Simulation summary

With PBEsol, we obtain for randomly distributed Ru_Cu substitutional defects in cubic copper in Fm-3m (12.0 defects per 100 lattice sites) a typical Ru–Ru NN distance of 2.47 Å, a typical separation of Ru from its nearest Cu neighbour of 2.54 Å and a typical Cu–Cu NN distance of 2.50 Å.